Calculations on a sheet of dehydroxylated pyrophyllite (Al2Si4O11) [P-1] (1 layer) with vdW-DF-C09 yield an EA of 2.24 eV.

With PET-MAD-S 1.6 (machine-learned potential), we obtain for Zn9Mg2Ca [#12] a lowest zone-center optical phonon frequency (negative if imaginary) of 74.75 cm⁻¹.

With WC, we obtain for Ag2MgBa3 [#123] an electronic density of states near the Fermi level (within about 0.4 eV) of 0.863 states/eV per atom.

Calculations on phosphorus incorporated on the arsenic sublattice (PAs) (next to 2 Hf and 4 La) in HfLa4As5 [#79] (1 in 15) with HISS yield an electronic density of states near the Fermi level (within about 0.4 eV) of 0.197 states/eV per atom.

With SCAN+rVV10, we obtain for a (010)-oriented BiAuCaSe3 surface [#11] (8.1 Å film) an E_vac − E_VBM of 5.20 eV.

With OFR2, we obtain for Te substituting for Se (site 2 of 2) in Hg4S3Se [P3m1] (1 in 6) (remark: doubtful: it includes the strain energy of another functional's geometry) a substitution energy E_sub of 0.27 eV.

With AM05, we obtain for a (10-10)-oriented GaCu4Pt surface [#164] (10.8 Å film) an electronic density of states near the Fermi level (within about 0.2 eV) of 0.343 states/eV per atom.

Calculations on Pb substituting for Sr (site 2 of 2) in Sr5Cu2O8 [I4/mmm] (1 in 15) with r²SCAN+rVV10+SOC yield a substitution energy E_sub of 4.51 eV.

Calculations on titanium incorporated on the hafnium sublattice (TiHf) (site 1 of 2) in TaHf4Se10 [#2] (1 in 8) with r²SCAN+SOC yield an electronic density of states near the Fermi level (within about 0.4 eV) of 0.309 states/eV per atom.

Calculations on a (110)-oriented PtNi2F8 surface [#12] (10.8 Å film) with DFT (PBEsol) (remark: not the ground state) yield an E_vac − E_VBM of 6.56 eV.

With hybrid DFT (HSE06), we obtain for AlGaMgO4 [#8] a unit-cell parameter a of 10.02 angstrom, a b-axis length of 5.800 angstrom and a c of 5.798 angstrom.

With DFT (PBEsol), we obtain for Al6NiCo [#160] an electronic density of states near the Fermi level (within about 0.2 eV) of 0.695 states/eV per atom, a spin polarization ratio near the Fermi energy of -32.64 % and a largest on-site spin moment of 1.222 μB.

Calculations on TaTi2O6 [P-31m] with SevenNet-0 (machine-learned potential) yield a volume per atom of 10.9 Å^3/atom.

Calculations on CoLa2Ba2Te2O12 [#148] with DFT (PBEsol) (remark: doubtful: the gap is so narrow that the bands may be inverted) yield an electron band mass of 4.31 m0.

With DFT (PBEsol), we obtain for Hf3Ca2O8 [#12] (remark: doubtful: two programs disagree under PBEsol) a hole eff. mass (directional harmonic avg.) of 1.940 m0.

With DFT (r2SCAN), we obtain for FeBi2SnO6 [P21/c] a volume per atom of 13.0 Å^3/atom.